[CCSD(T)//PBE0-D3(BJ)] gas-phase reaction La(NEt2)3 → LaH(NEt2)2 + EtN=CHMe (remark: not checked against measurements): reaction enthalpy at 298 K = 177.0 kJ/mol
[RPBE + defect scattering theory] NbAl₃ (space group I4/mmm, #139), W dopant on a Nb site, D0_22 structure (remark: not checked against measurements; only the initial slope, as a whole at.% may add far less; may not be converged with the cell's size; spin-orbit coupling would change it): residual resistivity in the dilute limit (averaged over directions) = 19.8 μΩ cm per at.%
[DFT-LDA] a 5-layer stack of WSe2 in AbA BcB CbC AcA CaC stacking, sites lettered from the bottom, anions in capitals (remark: not checked against measurements): mean electrostatic potential at layer 2's atoms minus layer 1's (from the bottom) = -50.7 mV, mean electrostatic potential at layer 3's atoms minus layer 2's (from the bottom) = -0.2 mV, mean electrostatic potential at layer 4's atoms minus layer 3's (from the bottom) = 63.0 mV, mean electrostatic potential at layer 5's atoms minus layer 4's (from the bottom) = -12.1 mV
[r2SCAN+rVV10] clean (111) facet of Pt, reaction Hf(NMe2)4 → C8H23HfN4* + H* (by C-H scission; Hf(NMe2)4 = tetrakis(dimethylamido)hafnium) at a full inhibitor layer of 3-hexyne (bound by hexyne → C6H9* + ½ H2; 3.0 per nm²), cell footprint 1.67 nm² (remark: not checked against measurements; a product has no bond to the surface, and might desorb): reaction energy (from the separated reactants to the adsorbed products) = 0.27 eV